Simulation summary

According to r2SCAN+U shifted to the HSE06 gap, In₂CrSbO₈ [Cmmm] has a refractive index at 589 nm (along a) of 3.54, a refractive index at 589 nm (along b) of 2.50 and a refractive index at 589 nm (along c) of 3.08.

At the r2SCAN shifted to the HSE06 gap level, ScNbPd₂Sn₂ [Pmn2₁] shows a refractive index at 589 nm (along a) of 5.69, a refractive index at 589 nm (along b) of 4.66 and a refractive index at 589 nm (along c) of 4.76.

At the r2SCAN shifted to the HSE06 gap level, Rb2Nd(NO3)5·4H2O [Cc] shows a refractive index at 589 nm (nearly perpendicular to the ab plane) of 1.56, a refractive index at 589 nm (along b) of 1.58 and a refractive index at 589 nm (at 7° from a) of 1.61.

At the r2SCAN shifted to the HSE06 gap level, BiZnO₃ [P1̄] shows a refractive index at 589 nm (at 18° from c) of 2.60, a refractive index at 589 nm (at 31° from b) of 2.81 and a refractive index at 589 nm (at 23° from a) of 2.94.

At the r2SCAN shifted to the HSE06 gap level, ordered Mg₀.₅Zn₀.₅WN₂ [P3̄m1] shows a refractive index at 589 nm (across c) of 3.67 and a refractive index at 589 nm (along c) of 2.92.

According to r2SCAN shifted to the HSE06 gap, A-type Pr2O3 [P-3m1] has a refractive index at 589 nm (across c) of 2.08 and a refractive index at 589 nm (along c) of 2.05.

At the r2SCAN+rVV10 shifted to the HSE06 gap level, Y(NH₃)₅(BH₄)₃ [P6₃] shows a refractive index at 589 nm (across c) of 1.54 and a refractive index at 589 nm (along c) of 1.52.

According to r2SCAN+rVV10 shifted to the HSE06 gap, KGa₃Br₈ [C2/m] has a refractive index at 589 nm (along b) of 1.88, a refractive index at 589 nm (at 35° from a) of 1.88 and a refractive index at 589 nm (at 37° from c) of 1.94.

At the r2SCAN+rVV10 shifted to the HSE06 gap level, C₁₈H₁₈N₄NiO₆ [P1̄] shows a refractive index at 589 nm (nearly perpendicular to the bc plane) of 1.61, a refractive index at 589 nm (at 19° from c) of 1.85 and a refractive index at 589 nm (at 9° from b) of 1.96.

At the r2SCAN shifted to the HSE06 gap level, Li₄ZnH₆ [Cc] shows a refractive index at 589 nm (at 22° from a) of 1.82, a refractive index at 589 nm (at 44° from c) of 1.84 and a refractive index at 589 nm (along b) of 1.85.

According to r2SCAN+rVV10 shifted to the HSE06 gap, C₆H₁₂O₁₄P₂Zn [P1̄] has a refractive index at 589 nm (at 41° from c) of 1.54, a refractive index at 589 nm (at 44° from a) of 1.66 and a refractive index at 589 nm (at 23° from b) of 1.78.

At the r2SCAN+U shifted to the HSE06 gap level, MnFeCrO₄ [P4₁22] shows a refractive index at 589 nm (across c) of 2.37 and a refractive index at 589 nm (along c) of 2.39.

According to r2SCAN+rVV10 shifted to the HSE06 gap, Rb2SmHoSe4 [P2/m] has a refractive index at 589 nm (perpendicular to the ab plane) of 2.32, a refractive index at 589 nm (along b) of 2.48 and a refractive index at 589 nm (along a) of 2.48.

According to r2SCAN+U shifted to the HSE06 gap, InVCl₂F [P4/mmm] has a refractive index at 589 nm (across c) of 2.15 and a refractive index at 589 nm (along c) of 2.16.

According to r2SCAN+rVV10 shifted to the HSE06 gap, C₁₀H₁₄N₈O₂ [P1̄] has a refractive index at 589 nm (at 30° from b) of 1.56, a refractive index at 589 nm (at 27° from a) of 1.98 and a refractive index at 589 nm (at 44° from c) of 2.71.

According to r2SCAN shifted to the HSE06 gap, Rb2ReClF5 [I4mm] has a refractive index at 589 nm (across c) of 1.54 and a refractive index at 589 nm (along c) of 1.61.